Computed values

Crystal; System; Functional; Remark; Result
the aqueous cleavage of the Si-B bond of SiH2(OH)-BH3⁻ (a cluster model of boron-doped silicon) by HF2⁻ with NH4⁺; 3 further explicit waters, etchant at 1 mol/L, its parts already together, direct path with no adduct; LC-ωPBE-D3(BJ)/SMD//B3LYP-D4; "this method missed its lab check; no saddle was found, so a constrained structure stands in for it"; Gibbs energy of the second transition state relative to the separated reactants (Si-F forms and Si-B breaks, 25 °C) 49.6 kJ/mol
aqueous reaction of H₂O₂ with Ge(OH)F₂-GeH₃ (a model cluster for germanium) that oxidizes the Ge–Ge bond; 3 more waters included explicitly, 1 mol dm⁻³ etchant, oxidation proceeds stepwise; LC-ωPBE-D3(BJ)/SMD//B3LYP-D4; "this method missed its lab check; in ωB97M-V/SMD it lies below a neighboring minimum, so is no barrier from that side"; Gibbs energy of the second transition state relative to the separated reactants (H transfer, 25 °C) 52.0 kJ/mol
aqueous-phase scission of the Si-N linkage of the cluster Si(NH₂)₂(OH)-N(SiH₃)₂ (model for Si3N4) by HO₂⁻, keeping the anion's O-O bond unbroken; extra explicit waters: 3, etchant: 1 M, mechanism: associative; PBE0-D3(BJ)/SMD//B3LYP-D4; "this method missed its lab check; in ωB97M-V/SMD it lies below a neighboring minimum, so is no barrier from that side"; Gibbs energy of the second transition state relative to the separated reactants (H transfer, 25 °C) 43.6 kJ/mol
Hf silicate Hf-O scission by HF with H₃O⁺ (aqueous, cluster model Hf(OSiH₃)₂(OH)-OSiH₃); pathway with the new ligand coordinating to the metal first, 3 additional explicit waters, preformed etchant complex at 1 mol/L; ωB97M-V/C-PCM//B3LYP-D4; "this method missed its lab check; in ωB97M-V/SMD it lies below a neighboring minimum, so is no barrier from that side; includes the metal's uptake of water; the metal may hold too few waters; forms with a further bridge, which can be much lower, were left out"; Gibbs energy of the second transition state relative to the separated reactants (H transfer, 25 °C) -112.9 kJ/mol
Si-Ge bond breaking by HF₂⁻(aq) in SiGe modeled as a SiH₂(GeH₃)-GeH₃ cluster; extra explicit waters: 2, etchant: 1 M, mechanism: associative; ωB97M-V/SMD//B3LYP-D4; "this method missed its lab check; no saddle was found, so a constrained structure stands in for it"; Gibbs energy of the second transition state relative to the separated reactants (Si-Ge breaks, 25 °C) 74.9 kJ/mol
the aqueous cleavage of the Si-Sb bond of Si(OH)3-SbH2 (a cluster model of antimony-doped silicon) by F⁻; 3 further explicit waters, etchant at 1 mol/L, associative path; PBE0-D3(BJ)/SMD//B3LYP-D4; "this method missed its lab check; no saddle was found, so a constrained structure stands in for it"; Gibbs energy of the second transition state relative to the separated reactants (Si-Sb breaks, 25 °C) 21.0 kJ/mol
Si-O bond breaking by HF₂⁻(aq) in SiO₂ modeled as a Si(OH)₂F-OSi(OH)₃ cluster; extra explicit waters: 4, etchant: 1 M, mechanism: associative; LC-ωPBE-D3(BJ)/SMD//B3LYP-D4; "this method missed its lab check; the vibrations don't confirm a saddle"; Gibbs energy of the second transition state relative to the separated reactants (Si-O breaks and H transfer, 25 °C) 38.4 kJ/mol
oxidation of the Ge–Si bond in Ge(OH)₃-SiH₃ (a cluster model of SiGe) by aqueous H₂O₂ in the presence of NH₃; 1 mol dm⁻³ preassociated etchant, 3 further water molecules treated explicitly, oxidation in more than one elementary step; LC-ωPBE-D3(BJ)/SMD//B3LYP-D4; "this method missed its lab check; no saddle was found, so a constrained structure stands in for it"; Gibbs energy of the second transition state relative to the separated reactants (Ge-Si breaks, 25 °C) 51.6 kJ/mol
H₃O⁺-assisted hydrolysis of Si(OH)₃–CH₃ (a cluster mimicking low-k organosilica) at the Si–C bond in water; 1 further explicit water, etchant at 1 mol/L, dissociative path; LC-ωPBE-D3(BJ)/SMD//B3LYP-D4; "this method missed its lab check; in ωB97M-V/SMD it lies below a neighboring minimum, so is no barrier from that side; with so few waters the separated reactants lie too high, so the etchant seems too reactive"; Gibbs energy of the second transition state relative to the separated reactants (H transfer, 25 °C) 140.8 kJ/mol
cleavage of Ga-O in Ga(OH)₂(H₂O)-OGa(OH)₂(H₂O) by HOOC-COOH in water, Ga(OH)₂(H₂O)-OGa(OH)₂(H₂O) being a cluster model of Ga₂O₃; microsolvated by 3 extra waters, 1 mol/L etchant, metal binds the entering ligand first; ωB97M-V/C-PCM//B3LYP-D4; "this method missed its lab check; no saddle was found, so a constrained structure stands in for it; includes the metal's uptake of water; the metal may hold too few waters; forms with a further bridge, which can be much lower, were left out"; Gibbs energy of the second transition state relative to the separated reactants (Ga-O forms, 25 °C) -37.3 kJ/mol
aqueous-phase scission of the Si-N linkage of the cluster Si(OH)F₂-NHSiH₃ (model for Si3N4) by HO₂⁻, keeping the anion's O-O bond unbroken; extra explicit waters: 3, etchant: 1 M, mechanism: associative; LC-ωPBE-D3(BJ)/SMD//B3LYP-D4; "this method missed its lab check; in ωB97M-V/SMD it lies below a neighboring minimum, so is no barrier from that side"; "Gibbs energy of the second transition state relative to the separated reactants (H transfer, 25 °C) -4.8 kJ/mol; Gibbs energy of the fourth transition state relative to the separated reactants (Si-N breaks, 25 °C) 5.6 kJ/mol"
the aqueous cleavage of the Si-N bond of Si(NHSiH3)2(NH2)-NH2 (a cluster model of silicon nitride) by water (helped by NH3); 3 further explicit waters, etchant at 1 mol/L, associative path; r2SCAN-D4/SMD//B3LYP-D4; "this method missed its lab check; in ωB97M-V/SMD it lies below a neighboring minimum, so is no barrier from that side"; "Gibbs energy of the second transition state relative to the separated reactants (2 H transfers, 25 °C) 45.0 kJ/mol; Gibbs energy of the third transition state relative to the separated reactants (Si-N breaks, 25 °C) 1.5 kJ/mol"
cleavage of the Sn–O bond by H₂O₂ (O–O bond retained) in water for the Sn(OH)F₂-OSn(OH)₃ cluster model of SnO₂; microsolvated by 3 extra waters, 1 mol/L etchant, metal binds the entering ligand first; ωB97M-V/C-PCM//B3LYP-D4; "this method missed its lab check; no saddle was found, so a constrained structure stands in for it; includes the metal's uptake of water; the metal may hold too few waters; forms with a further bridge, which can be much lower, were left out"; Gibbs energy of the second transition state relative to the separated reactants (Sn-O breaks and H transfer, 25 °C) -78.7 kJ/mol
Si–O bond-breaking reaction between H2O and the organosilicate low-k model compound Si(CH₃)₂F-OSiH₃ in the aqueous phase; associative reaction in pure water with 3 more waters included explicitly; ωB97M-V/C-PCM//B3LYP-D4; "this method missed its lab check; in ωB97M-V/SMD it lies below a neighboring minimum, so is no barrier from that side"; "Gibbs energy of the second transition state relative to the separated reactants (H transfer, 25 °C) 98.4 kJ/mol; Gibbs energy of the third transition state relative to the separated reactants (Si-O breaks and H transfer, 25 °C) 97.2 kJ/mol"
aqueous cleavage of the Si-O bond of Si-OH at a corner of the cage Si4O6, whose other corners bear H (a cluster model of SiO2) by water (helped by H3PO4); extra explicit waters: 3, etchant: 1 M, mechanism: associative; ωB97M-V/C-PCM//B3LYP-D4; "this method missed its lab check; in ωB97M-V/SMD it lies below a neighboring minimum, so is no barrier from that side; a structure keeps a stray imaginary mode"; Gibbs energy of the second transition state relative to the separated reactants (2 H transfers, 25 °C) 66.6 kJ/mol
Ge-Ge bond-breaking attack of HF₂⁻(aq) on the Ge(GeH₃)(OH)₂-GeH₃ cluster model of germanium; no added explicit water, 1 mol L⁻¹ etchant, associative reaction path; r2SCAN-D4/SMD//B3LYP-D4; "this method missed its lab check; the vibrations don't confirm a saddle; with so few waters the separated reactants lie too high, so the etchant seems too reactive"; Gibbs energy of the second transition state relative to the separated reactants (Ge-Ge breaks, 25 °C) 93.5 kJ/mol